Calculated properties

Mg2Ge2PBiAs2 in No. 5
functional: HSE
remark: doubtful: it includes the strain energy of another functional's geometry
mixing enthalpy with respect to C2 Mg2Ge2PAs3 and C2 Mg2Ge2PBi3: 13.71 meV/atom

Mg2Ge2PBi2As in No. 5
functional: sX-LDA
remark: doubtful: it includes the strain energy of another functional's geometry
mixing enthalpy with respect to C2 Mg2Ge2PAs3 and C2 Mg2Ge2PBi3: 42.72 meV/atom